Simulation summary

As<sub>2</sub>Ca<sub>2</sub>Sr in P-3m1, trigonal was studied in HSE06, where its calculated largest gap near E<sub>F</sub> equals 2.179 eV and its calculated HOMO-LUMO gap equals 2.179 eV. N substituting for O (site 2 of 3) in TeO2 in Ima2 (1 in 32) was studied in LDA, where its net μ<sub>spin</sub> per cell equals 0.999 Bohr magnetons and its maximum site-projected spin moment equals 0.130 Bohr magnetons.